First-principles data

PBEsol ΔSCF on r²SCAN+rVV10 geometries predicts that a surface Ru atom (bonded to 9 Ru, and to N of the adsorbate; 0.1 Å above the adsorbate-free surface's top heavy atom; one of 4 alike) beside intact adsorbed Mo(NtBu)2(NMe2)2 on clean (0001) surface of ruthenium (coverage 0.63 per nm²) (remark: its lab check passed, but had no case like this; partly dissociated, with a bond stretched by over 18%) has a Ru 3d5/2 core-level binding energy relative to EF (calibrated against one experimental peak) of 279.78 eV and a Ru 3d5/2 relative binding energy (substrate line set to zero) of -0.21 eV.